Calculated properties

| formula | space group | theory | result |
|---|---|---|---|
| Na2TlPSe4 | I-42m | LDA | min. optical phonon freq. at Γ (imag. as negative) 10.01 cm-1; average high-frequency dielectric constant 6.740; direction-averaged n(0) 2.596; birefringence Δn (ne − no) 0.248 |
| HfAg2 | P6/mmm | N12 | min. optical phonon freq. at Γ (imag. as negative) 83.11 cm-1 |